Computed values

[HSE06+D3] C4H8N2O2Se (space group P-1, #2), -1.5% uniaxial strain parallel to [010] (remark: doubtful: the differences between the cells may be largely numerical noise or rounding): elastic strain energy = 0.089 meV per atom
[PET-OMat-S (machine-learned potential)] LiLuS2 (space group R-3m, #166), under biaxial strain of -4.5% in the (0001) plane: elastic strain energy = 38.64 meV per atom, direction-averaged in-plane stress σip (positive for tension) = -7.536 GPa
[PBEsol] Pb7STe6 (space group C2/m, #12), under biaxial strain of +1% in the (001) plane: elastic strain energy = 1.665 meV per atom, direction-averaged in-plane stress σip (positive for tension) = 0.838 GPa
[PBEsol] Ba3SrTaNbO9 (space group P3m1), +2% biaxial strain in the (0001) plane: elastic strain energy = 6.462 meV per atom, direction-averaged in-plane stress σip (positive for tension) = 3.381 GPa
[PET-OMat-S (machine-learned potential)] Ti3Te4 (space group R-3, #148), +2% biaxial strain in (0001), no Poisson relaxation: elastic strain energy = 4.457 meV per atom, direction-averaged in-plane stress σip (positive for tension) = 1.170 GPa
[MACE-MPA-0+D3(BJ) (machine-learned potential)] HgInTeI (space group P3m1), -0.8% biaxial strain in the (0001) plane: elastic strain energy = 0.691 meV per atom, direction-averaged in-plane stress σip (positive for tension) = -0.380 GPa
[PET-OMat-S (machine-learned potential)] MgB4 (space group Pnma, #62), under biaxial strain of +1.2% in the (001) plane: elastic strain energy = 2.295 meV per atom, direction-averaged in-plane stress σip (positive for tension) = 3.374 GPa
[HSE06] AlB2-type CrB2 (space group P6/mmm, #191), +2% biaxial strain in (0001), no Poisson relaxation (remark: doubtful): elastic strain energy = 14.22 meV per atom, direction-averaged in-plane stress σip (positive for tension) = 13.61 GPa
[PBEsol] ordered MgGe0.5Si0.5O3 (space group Cc, #9), -1.2% uniaxial strain parallel to [001]: elastic strain energy = 1.075 meV per atom, σ (uniaxial, tension positive) = -2.465 GPa
[EAM (force field)] MoAu4 (space group C2/m, #12), +2% biaxial strain in (010), no Poisson relaxation: elastic strain energy = 13.12 meV per atom, direction-averaged in-plane stress σip (positive for tension) = 5.832 GPa
[PET-OMat-S (machine-learned potential)] CaCu5-type LaNi5 (space group P6/mmm, #191), +1.12% shear, axes [0001] and [11-20]: elastic strain energy = 0.366 meV per atom, tangential stress = 0.736 GPa
[r²SCAN+D3(BJ)] monoclinic As2Te3, under biaxial strain of -0.8% in the (100) plane: elastic strain energy = 1.042 meV per atom, direction-averaged in-plane stress σip (positive for tension) = -0.708 GPa